Computed values

Crystal & Case & Theory & Remark & log rate (base 10, s⁻¹ per free site) with the gas at 1 Torr as the initial state, at 100 °C & log rate (base 10, s⁻¹ per free site) with the gas at 1 Torr as the initial state, at 200 °C & log rate (base 10, s⁻¹ per free site) with the gas at 1 Torr as the initial state, at 300 °C & log rate (base 10, s⁻¹ per free site) with the gas at 1 Torr as the initial state, at 400 °C & log10 k (s⁻¹) for barrier crossing from the adsorbed state, 100 °C & log10 k (s⁻¹) for barrier crossing from the adsorbed state, 200 °C \\
\hline
α-cristobalite SiO$_{2}$(101) surface with a single-silanol density of 4.9 nm⁻² & reaction O-VO(OiPr)2* + H2O → O-V(OH)2(OiPr)2* (addition across a double bond; following O-H* + VO(OiPr)3 → O-VO(OiPr)2* + iPrOH; the grafted V is bonded to one O of the surface), 1.63 nm² cell & transition-state theory on r2SCAN+rVV10 & not checked against measurements; a higher saddle may lie on the way & -1.8 & -1.3 & -0.9 & -0.6 & 0.0 & 2.4 \\